Simulation summary

| Crystal | Symmetry | Method | States at the Fermi level [per eV per atom] |
|---|---|---|---|
| YHfSn | P4/nmm | r2SCAN | 0.57 |